{"compound": "LaMgCu", "space_group": "P-62m", "method": "r2SCAN", "relative spread of the superconducting gap over the Fermi surface (r2SCAN, with any SOC correction) [%]": 23, "intrinsic London penetration depth from r²SCAN, with any correction for spin-orbit coupling [nm]": 81, "clean-limit coherence length (r2SCAN, with any SOC correction) [nm]": 72, "λ⟨ω²⟩ (r2SCAN, with any SOC correction) [meV²]": 103, "electron-phonon-coupling-weighted log-average phonon energy [meV]": 8.6}
{"compound": "ScCu2", "space_group": "Imma", "method": "r2SCAN", "relative spread of the superconducting gap over the Fermi surface (r2SCAN, with any SOC correction) [%]": 55, "intrinsic London penetration depth from r²SCAN, with any correction for spin-orbit coupling [nm]": 54, "clean-limit coherence length (r2SCAN, with any SOC correction) [nm]": 289, "λ⟨ω²⟩ (r2SCAN, with any SOC correction) [meV²]": 146, "electron-phonon-coupling-weighted log-average phonon energy [meV]": 11.8}
{"compound": "rock-salt titanium(III) nitride", "space_group": "Fm-3m", "method": "r2SCAN", "relative spread of the superconducting gap over the Fermi surface (r2SCAN, with any SOC correction) [%]": 36, "intrinsic London penetration depth from r²SCAN, with any correction for spin-orbit coupling [nm]": 33, "clean-limit coherence length (r2SCAN, with any SOC correction) [nm]": 49, "λ⟨ω²⟩ (r2SCAN, with any SOC correction) [meV²]": 1271, "electron-phonon-coupling-weighted log-average phonon energy [meV]": 33.6}
{"compound": "B1 zirconium(III) nitride", "method": "r2SCAN", "relative spread of the superconducting gap over the Fermi surface (r2SCAN, with any SOC correction) [%]": 46, "intrinsic London penetration depth from r²SCAN, with any correction for spin-orbit coupling [nm]": 30, "clean-limit coherence length (r2SCAN, with any SOC correction) [nm]": 56, "λ⟨ω²⟩ (r2SCAN, with any SOC correction) [meV²]": 1221, "Allen-Dynes logarithmic average frequency ωln (r2SCAN, any SOC correction included) [meV]": 29.4, "pair-breaking current density in the absence of defects [MA/cm²]": 200.2}
{"compound": "SrLa2Ga6", "space_group": "P6/mmm", "method": "r2SCAN", "relative spread of the superconducting gap over the Fermi surface (r2SCAN, with any SOC correction) [%]": 37, "intrinsic London penetration depth from r²SCAN, with any correction for spin-orbit coupling [nm]": 83, "clean-limit coherence length (r2SCAN, with any SOC correction) [nm]": 129, "λ⟨ω²⟩ (r2SCAN, with any SOC correction) [meV²]": 94, "Allen-Dynes logarithmic average frequency ωln (r2SCAN, any SOC correction included) [meV]": 9.1}
{"compound": "Zr6Ti12O", "space_group": "R-3m", "method": "r2SCAN", "relative spread of the superconducting gap over the Fermi surface (r2SCAN, with any SOC correction) [%]": 35, "intrinsic London penetration depth from r²SCAN, with any correction for spin-orbit coupling [nm]": 100, "clean-limit coherence length (r2SCAN, with any SOC correction) [nm]": 63, "λ⟨ω²⟩ (r2SCAN, with any SOC correction) [meV²]": 219, "electron-phonon-coupling-weighted log-average phonon energy [meV]": 14.9}
{"compound": "La3In4Ge", "space_group": "I4/mcm", "method": "r2SCAN", "relative spread of the superconducting gap over the Fermi surface (r2SCAN, with any SOC correction) [%]": 56, "intrinsic London penetration depth from r²SCAN, with any correction for spin-orbit coupling [nm]": 117, "clean-limit coherence length (r2SCAN, with any SOC correction) [nm]": 78, "λ⟨ω²⟩ (r2SCAN, with any SOC correction) [meV²]": 84, "Allen-Dynes logarithmic average frequency ωln (r2SCAN, any SOC correction included) [meV]": 8.8}
{"compound": "ZnTi3N2", "space_group": "P63/mmc", "method": "r2SCAN", "relative spread of the superconducting gap over the Fermi surface (r2SCAN, with any SOC correction) [%]": 270, "intrinsic London penetration depth from r²SCAN, with any correction for spin-orbit coupling [nm]": 90, "clean-limit coherence length (r2SCAN, with any SOC correction) [nm]": 1068, "λ⟨ω²⟩ (r2SCAN, with any SOC correction) [meV²]": 438, "electron-phonon-coupling-weighted log-average phonon energy [meV]": 20.5}
{"compound": "indium metal", "space_group": "I4/mmm", "method": "r2SCAN", "relative spread of the superconducting gap over the Fermi surface (r2SCAN, with any SOC correction) [%]": 36, "intrinsic London penetration depth from r²SCAN, with any correction for spin-orbit coupling [nm]": 27, "clean-limit coherence length (r2SCAN, with any SOC correction) [nm]": 230, "λ⟨ω²⟩ (r2SCAN, with any SOC correction) [meV²]": 52, "Allen-Dynes logarithmic average frequency ωln (r2SCAN, any SOC correction included) [meV]": 5.0}
{"compound": "Ti2CN", "space_group": "R-3m", "method": "r2SCAN", "relative spread of the superconducting gap over the Fermi surface (r2SCAN, with any SOC correction) [%]": 56, "intrinsic London penetration depth from r²SCAN, with any correction for spin-orbit coupling [nm]": 38, "clean-limit coherence length [nm]": 320, "λ⟨ω²⟩ (r2SCAN, with any SOC correction) [meV²]": 1208, "Allen-Dynes logarithmic average frequency ωln (r2SCAN, any SOC correction included) [meV]": 42.9}
{"compound": "LaAg2Zn3", "space_group": "P6/mmm", "method": "r2SCAN", "relative spread of the superconducting gap over the Fermi surface (r2SCAN, with any SOC correction) [%]": 74, "intrinsic London penetration depth from r²SCAN, with any correction for spin-orbit coupling [nm]": 49, "clean-limit coherence length (r2SCAN, with any SOC correction) [nm]": 358, "λ⟨ω²⟩ (r2SCAN, with any SOC correction) [meV²]": 73, "Allen-Dynes logarithmic average frequency ωln (r2SCAN, any SOC correction included) [meV]": 9.8}
{"compound": "Y3PdAl3Ge2", "space_group": "P-62m", "method": "r2SCAN", "relative spread of the superconducting gap over the Fermi surface (r2SCAN, with any SOC correction) [%]": 95, "intrinsic London penetration depth from r²SCAN, with any correction for spin-orbit coupling [nm]": 78, "clean-limit coherence length (r2SCAN, with any SOC correction) [nm]": 530, "λ⟨ω²⟩ (r2SCAN, with any SOC correction) [meV²]": 196, "Allen-Dynes logarithmic average frequency ωln (r2SCAN, any SOC correction included) [meV]": 17.8}
{"compound": "La3MgN", "space_group": "Pm-3m", "method": "r2SCAN", "relative spread of the superconducting gap over the Fermi surface (r2SCAN, with any SOC correction) [%]": 37, "London penetration depth λL in the clean limit [nm]": 61, "clean-limit coherence length (r2SCAN, with any SOC correction) [nm]": 224, "λ⟨ω²⟩ (r2SCAN, with any SOC correction) [meV²]": 133, "Allen-Dynes logarithmic average frequency ωln (r2SCAN, any SOC correction included) [meV]": 10.1}
{"compound": "CaGe3", "space_group": "I4/mmm", "method": "r2SCAN", "relative spread of the superconducting gap over the Fermi surface (r2SCAN, with any SOC correction) [%]": 22, "intrinsic London penetration depth from r²SCAN, with any correction for spin-orbit coupling [nm]": 58, "clean-limit coherence length (r2SCAN, with any SOC correction) [nm]": 66, "λ⟨ω²⟩ (r2SCAN, with any SOC correction) [meV²]": 168, "Allen-Dynes logarithmic average frequency ωln (r2SCAN, any SOC correction included) [meV]": 10.8}
{"compound": "Sc2InS4", "space_group": "Fd-3m", "method": "r2SCAN", "relative spread of the superconducting gap over the Fermi surface (r2SCAN, with any SOC correction) [%]": 132, "intrinsic London penetration depth from r²SCAN, with any correction for spin-orbit coupling [nm]": 106, "clean-limit coherence length (r2SCAN, with any SOC correction) [nm]": 34, "λ⟨ω²⟩ (r2SCAN, with any SOC correction) [meV²]": 370, "Allen-Dynes logarithmic average frequency ωln (r2SCAN, any SOC correction included) [meV]": 16.2}
{"compound": "Ti3ON", "space_group": "R3c", "method": "r2SCAN", "relative spread of the superconducting gap over the Fermi surface (r2SCAN, with any SOC correction) [%]": 15, "intrinsic London penetration depth from r²SCAN, with any correction for spin-orbit coupling [nm]": 82, "clean-limit coherence length (r2SCAN, with any SOC correction) [nm]": 28, "λ⟨ω²⟩ (r2SCAN, with any SOC correction) [meV²]": 957, "Allen-Dynes logarithmic average frequency ωln (r2SCAN, any SOC correction included) [meV]": 31.6}